Simulation summary

LDA (VWN) predicts that tetragonal MgNi2Sc3 [P4/mmm] has a density of states within about 0.2 eV of the Fermi level of 0.818 states/eV per atom.

DFT-PBEsol predicts that tetragonal Ir2Nb3 [P4/mmm] has a density of states within about 0.2 eV of the Fermi level of 0.922 states/eV per atom.

r2SCAN+rVV10 predicts that monoclinic MnSe4Si [C2/m] (+1% biaxial strain in the (100) plane) has a density of states within about 0.2 eV of the Fermi level of 0.127 states/eV per atom, a spin polarisation near the Fermi level of 22.17 %, a largest spin moment on one atom of 3.288 μB, an energy relative to the unstrained cell of 1.691 meV/atom and a mean in-plane stress, positive in tension of 1.254 GPa.

BEEF-vdW predicts that cubic CoMgV2 [F-43m] has a density of states within about 0.2 eV of the Fermi level of 0.476 states/eV per atom, a mean Fermi velocity of 1.610 10⁵ m/s, a spin polarisation near the Fermi level of -48.74 %, a shear modulus (Hill average) of 50.59 GPa, a Young's modulus (Hill average) of 134.0 GPa and an elastic constant C11 of 199.6 GPa.

DFT-r2SCAN predicts that tetragonal Er2In2La2O [I4/mmm] (remark: doubtful: the average over energy may be far from the value at the Fermi level itself, and can even change the other way) has a density of states within about 0.2 eV of the Fermi level of 1.609 states/eV per atom.

TPSS predicts that tetragonal CuGa3La [I4mm] has a density of states within about 0.2 eV of the Fermi level of 0.322 states/eV per atom.

DFT-r2SCAN predicts that Co2Pd2Cu3 [Imm2] (+2% uniaxial strain along [100]) has a density of states within about 0.2 eV of the Fermi level of 0.640 states/eV per atom, a spin polarisation near the Fermi level of -54.97 %, a largest spin moment on one atom of 2.167 μB, an energy relative to the unstrained cell of 1.283 meV/atom and a uniaxial stress, positive in tension of 1.897 GPa.

optB88-vdW gives cubic Cu3S4Sb [P-43m] a density of states within about 0.2 eV of the Fermi level of 0.490 states/eV per atom.

DFT (LDA) predicts that NpTe [Fm-3m] has a density of states within about 0.2 eV of the Fermi level of 4.514 states/eV per atom, a mean Fermi velocity of 0.768 10⁵ m/s, a spin polarisation near the Fermi level of 89.10 %, a shear modulus (Hill average) of 31.77 GPa, a Young's modulus (Hill average) of 83.40 GPa and an elastic constant C11 of 219.2 GPa.

DFT-PBEsol predicts that BaBi2Se6 [P-31m] (remark: doubtful) has a density of states within about 0.2 eV of the Fermi level of 0.341 states/eV per atom.

rSCAN gives beta-MoGe2 [I4/mmm] (+0.8% uniaxial strain along [110]) a density of states within about 0.2 eV of the Fermi level of 0.157 states/eV per atom and a mean Fermi velocity of 4.117 10⁵ m/s.

DFT-PBEsol gives orthorhombic CoFe5MnNi [Immm] (-1.5% biaxial strain in the (001) plane) a density of states within about 0.2 eV of the Fermi level of 1.186 states/eV per atom, a spin polarisation near the Fermi level of -4.53 %, a largest spin moment on one atom of 2.389 μB, an energy relative to the unstrained cell of 3.319 meV/atom and a mean in-plane stress, positive in tension of -3.018 GPa.

vdW-DF-C09 gives ZrSnSe4 [P2/m] a density of states within about 0.2 eV of the Fermi level of 0.286 states/eV per atom.

DFT-HSE06 predicts that B2 stannous telluride has a density of states within about 0.2 eV of the Fermi level of 0.536 states/eV per atom and a mean Fermi velocity of 8.399 10⁵ m/s.

DFT-r2SCAN gives orthorhombic AgLaNZr [Cmcm] (+2% biaxial strain in the (100) plane, other dimensions held) a density of states within about 0.2 eV of the Fermi level of 0.529 states/eV per atom, an energy relative to the unstrained cell of 11.32 meV/atom and a mean in-plane stress, positive in tension of 4.534 GPa.

PBEsol+SOC predicts that hexagonal FeGeMn [P6_3/mmc] (at 3 GPa) has a density of states within about 0.2 eV of the Fermi level of 0.744 states/eV per atom, a largest spin moment on one atom of 2.232 μB and a largest orbital moment on one atom, in size of 0.017 μB.

r2SCAN+rVV10 predicts that cubic Mn6PdRu [Pm-3] (remark: not the ground state; doubtful) has a density of states within about 0.2 eV of the Fermi level of 0.967 states/eV per atom, a spin polarisation near the Fermi level of -19.96 % and a largest spin moment on one atom of 3.715 μB.

DFT-PBEsol gives cubic Ag3NO4 [P-43m] a density of states within about 0.2 eV of the Fermi level of 0.109 states/eV per atom.

DFT (LDA) gives cubic Co3V [Pm-3m] a density of states within about 0.2 eV of the Fermi level of 0.926 states/eV per atom and a mean Fermi velocity of 2.715 10⁵ m/s.

SCAN predicts that trigonal STeTi [P3m1] has a density of states within about 0.2 eV of the Fermi level of 0.381 states/eV per atom.

optPBE-vdW predicts that trigonal Ag3Co6Ru [P3m1] has a density of states within about 0.2 eV of the Fermi level of 0.846 states/eV per atom, a spin polarisation near the Fermi level of -38.92 % and a largest spin moment on one atom of 1.717 μB.

DFT-r2SCAN gives orthorhombic Co2IrTa [Amm2] a density of states within about 0.2 eV of the Fermi level of 0.728 states/eV per atom.

rev-vdW-DF2 predicts that rhombohedral GaSbSeTe2 [R3m] has a density of states within about 0.2 eV of the Fermi level of 0.178 states/eV per atom.

DFT-PBEsol gives tetragonal Al2CoMnNi2Ti2 [P-4m2] a density of states within about 0.2 eV of the Fermi level of 0.634 states/eV per atom.